[r²SCAN+U] (110)-oriented Ge2MoO6 surface (C2/c), Ge termination above 3 O, from the bulk band edges: E_vac − E_VBM = 6.63 eV
[r²SCAN+rVV10 with HSE06 band edges] SrCaMgSbAs (Cmc21), v_Sb center, under the most favorable growth conditions for the defect: E_form (EF at midgap) = 1.50 eV
[r²SCAN+rVV10] (110)-oriented AgSbO(SeO3)2 surface (Cmcm), O termination above a half layer of Ag, Se and 3 O: shift of the outer O atoms toward the vacuum, relative to the slab midplane = 0.31 Å
[r²SCAN+rVV10 with HSE06 band edges] chalcopyrite ZnSnSb2, Al_Sn center: (0/1−) level relative to the valence band maximum = 0.02 eV, (0/1−) level's depth below the conduction band minimum = 0.56 eV